DFT results

TiSi2O6 (No. 21) by DFT-PBEsol -> average volume per atom 15.7 A^3/atom
Ti2CN (R-3m), at 5 GPa by PET-OMat-S (machine-learned potential) -> average volume per atom 9.7 A^3/atom